A beryllium-on-gallium substitution in CuAu-I ordered GaInAs2 (space group P-4m2) (In and Ga on alternate (001) planes (real alloy largely random), charge state -1, D2d symmetry) was studied in RPBE at r²SCAN's lattice, where its ⟨d(Be–As)⟩ (defect Be, 4 neighbors, 64-site cell, 1 k-point) equals 2.296 Å.